Computed values

Fm-3m barium oxide (100) grown on Fm-3m terbium nitride (100) | r2SCAN+rVV10 | work of separation 0.566 J m⁻² | shortest interatomic distance across the interface 2.29 Å | interfacial dipole -1.21 eV
Fm-3m sodium fluoride (100)/Pm-3m rubidium calcium fluoride (100) interface | r2SCAN+rVV10 with HSE06 band edges | valence band offset E_v(NaF) − E_v(RbCaF3) 0.341 eV | conduction band offset E_c(NaF) − E_c(RbCaF3) 0.460 eV
Fd-3m germanium(111) contacted by Fm-3m platinum(110), lattice match 4 | r2SCAN+rVV10 with HSE06 band edges (remark: this method failed a lab check: a barrier's change between two metals on one substrate) | Schottky barrier height for electrons 0.663 eV | Schottky barrier height for holes 0.00826 eV [experiment: Pt on Ge: Schottky barrier for electrons = 0.57 eV (n-type, ideality factor 1.08, I-V)]
Pm-3m barium stannate (110) contacted by P6/mmm LaCu2(10-10), lattice match 2 | r2SCAN+rVV10 with HSE06 band edges (remark: this method failed a lab check: a barrier's change between two metals on one substrate) | Schottky barrier height for electrons -0.531 eV | Schottky barrier height for holes 3.12 eV
Cmcm Y3Ge4(001) on Fm-3m SrF2(111) | r2SCAN+rVV10 | shortest interatomic distance across the interface 2.24 Å | interfacial dipole 0.983 eV
Fm-3m sodium fluoride (100)/R-3m KPrO2(10-14) interface | r2SCAN+rVV10 with HSE06 band edges (remark: 4f levels left out) | valence band offset E_v(NaF) − E_v(KPrO2) -3.62 eV | conduction band offset E_c(NaF) − E_c(KPrO2) 0.188 eV
Im-3m tungsten(110) grown on R-3c lanthanum aluminate (10-14) | r2SCAN+rVV10 | shortest interatomic distance across the interface 2.13 Å | interfacial dipole 1.50 eV
Lu2Hf4Ga3N3 (Cmcm) | r2SCAN | net spin moment 0.00 μB per atom
Fm-3m TiC(100) on Fd-3m Ge(100) | r2SCAN+rVV10 with HSE06 band edges (remark: this method failed a lab check: a barrier's change between two metals on one substrate) | Schottky barrier height for electrons 0.492 eV | Schottky barrier height for holes 0.179 eV
Zr5Te4 (#87) | r2SCAN | bulk modulus B 72 GPa
Fm-3m MgSe(100) on P-3m1 Pr2O3(0001) | r2SCAN+rVV10 | work of separation 0.922 J m⁻² | shortest interatomic distance across the interface 1.95 Å | interfacial dipole 0.440 eV
P4/nmm TmOI(001) on Fd-3m ZnAl2O4(100) | r2SCAN+rVV10 with HSE06 band edges (remark: 4f levels left out) | valence band offset E_v(TmOI) − E_v(ZnAl2O4) 2.09 eV | conduction band offset E_c(TmOI) − E_c(ZnAl2O4) 0.0591 eV
interface of β-Ga1.5Al0.5O3 with β-Al1.5In0.25Ga0.25O3, strained to β-Al1.5Ga0.5O3 (010) | a dielectric-dependent hybrid with spin–orbit coupling (remark: this method failed a lab check: barrier for holes) | valence band offset E_v(β-Ga1.5Al0.5O3) − E_v(β-Al1.5In0.25Ga0.25O3) 0.319 eV
a-Al2O3 with a Pt3Nb overlayer | r2SCAN (remark: a learned potential made the glass) | vacuum work function of the separated metal slab 4.68 eV | W_sep (unrelaxed) 1.80 J m⁻²
Im-3m vanadium(100) grown on P-6m2 tantalum nitride (10-10) | r2SCAN+rVV10 | work of separation 4.88 J m⁻² | shortest interatomic distance across the interface 1.90 Å | ΔΦ (V relative to TaN) -1.40 eV
hexagonal tungstic oxide (#191) | r2SCAN | bulk modulus B 194 GPa [experiment: WO3 (P21/c): bulk modulus = 27 GPa]
Sr4Cd4SbAs3F4 (P4mm) | r2SCAN+rVV10 | energy above the lowest-energy combination of other phases 23 meV per atom
Pnnm RuP2(101) on P4/nmm BaZrN2(001) | r2SCAN+rVV10 | work of separation 0.847 J m⁻² | shortest interatomic distance across the interface 3.34 Å | interfacial dipole 2.56 eV
I41/a calcium tungstate (112)/P61 indium(III) selenide (10-10) interface | r2SCAN+rVV10 with HSE06 band edges | valence band offset E_v(CaWO4) − E_v(In2Se3) -2.71 eV | conduction band offset E_c(CaWO4) − E_c(In2Se3) 1.01 eV
Fm-3m hafnium carbide (100) grown on P4/mmm NbRu(101) | r2SCAN+rVV10 | work of separation 2.89 J m⁻² | shortest interatomic distance across the interface 2.24 Å | ΔΦ (HfC relative to NbRu) -0.246 eV
Pm-3m YbHg(110) on Pnnm RuSb2(110) | r2SCAN+rVV10 with HSE06 band edges (remark: this method failed a lab check: a barrier's change between two metals on one substrate) | Schottky barrier height for electrons -0.0488 eV | Schottky barrier height for holes 0.570 eV
P63/mmc Ti(10-10) on R-3m AgScO2(01-12) | r2SCAN+rVV10 (remark: this method failed a lab check: work of separation) | work of separation 3.35 J m⁻²
Hf3B4C (R-3m) | r2SCAN+rVV10 | theoretical density 11.69 g cm⁻³ | cohesive energy per atom 7.70 eV atom⁻¹ | D(E_F) 0.095 per eV per atom
interface of Al0.9375In0.0625As with GaSb0.9375As0.0625, strained to InP (001) | HSE06 with spin–orbit coupling | conduction band offset E_c(GaSb0.9375As0.0625) − E_c(Al0.9375In0.0625As) 0.226 eV | valence band offset E_v(Al0.9375In0.0625As) − E_v(GaSb0.9375As0.0625) -1.20 eV | calculated bandgap of Al0.9375In0.0625As 1.66 eV | calculated bandgap of GaSb0.9375As0.0625 0.688 eV